[r2SCAN+D3(BJ)] zinc-blende AlP (F-43m), at 6 GPa: mean atomic volume = 19.2 A^3/atom